First-principles data

When the reaction AlH3(N(CH3)3)* → AlH3* + N(CH3)3* on Al/Sc-terminated Al3Sc(111) precovered with 3.4 N(CH3)2 per nm² (lateral cell area: 1.16 nm²) is calculated with RPBE//rev-vdW-DF2 (remark: the layer rearranges into a higher form than its reference, and a lower one may exist; only an estimate, as no saddle converged), the transition-state energy relative to the gas-phase reactant is 1.32 eV and the ΔE$_{TS}$ relative to the clean surface (gas-phase reference for both) is 1.50 eV.